Formula & Symmetry & System & Method & Remark & Result \\
\hline
amorphous InGaZnO4 (cooled at 3 K/ps) & - & O atom (bonded to 2 In, 1 Ga and 1 Zn; 3.57 Å from the defect) at an O vacancy holding one H (charge -1; as H on metal; the missing O was bonded to 3 In; nearest metals In at 1.9 Å, In at 1.9 Å, In at 2.0 Å, Zn at 2.9 Å and Ga at 3.5 Å) & HSE06 on r2SCAN geometries & such values missed their lab check; a learned potential made the glass; metals trap two of the electrons, and in HSE06 such forms are almost never as stable as charge +1; includes a lasting rearrangement of the glass & ¹⁷O quadrupolar coupling constant C_Q -2.67 MHz \\
Ru (ruthenium) & Fm-3m, cubic & Ru-site Mo at the (111) ISF & r2SCAN (VASP) & not checked against measurements & E$_{seg}$ at the site nearest the fault plane, negative for binding -0.012 eV; minimum segregation energy among sites near the fault, negative if attractive -0.013 eV \\
AlMe3 adsorbed on bare α-quartz SiO2(0001), closed by siloxane bridges & - & molecularly adsorbed at 0.70 per nm² & r2SCAN+rVV10 & not checked against measurements; counts from the monomer, though the vapour can be largely dimers & adsorption energy (negative if bound) -0.57 eV \\
amorphous HfO$_{2}$ surface bearing 6.7 OH groups per nm² & - & reaction [C6H5N]H* + Hf(NEtMe)4 → [C6H5N]Hf(NEtMe)3* + HNEtMe (Hf(NEtMe)4 = tetrakis(ethylmethylamido)hafnium) at a full inhibitor layer of aniline (bound by aniline + OH* → C6H6N* + H2O; 4.2 per nm²), less one molecule per cell,, 1.19 nm² slab cell, gas phase at 10 Pa & transition-state theory on rev-vdW-DF2//r2SCAN+rVV10 & not checked against measurements; crowded by its periodic images; one patch of a glass that a learned potential made; with estimated vibrations & log10 of net reaction events per site per second at 150 °C, disregarding competing reactions -8.3; log10 of net reaction events per site per second at 250 °C, disregarding competing reactions -7.5; log10 of net reaction events per site per second at 350 °C, disregarding competing reactions -6.9 \\
β-Si3N4 & P63/m & interstitial H next to interstitial O, charge 0, spin 1/2, about C1 symmetry, nucleus: Si with 4 N at 1.72 to 1.76 Å, 2.82 Å from the atom with the most spin & HSE06 hybrid DFT & this charge is never the stable one & Voronoi spin population of the atom 0.000 electrons; site-projected net spin of s character (PAW sphere) -0.001 electrons; integrated p spin density inside the atomic PAW sphere -0.002 electrons; d-orbital spin population in the atom's PAW sphere 0.002 electrons \\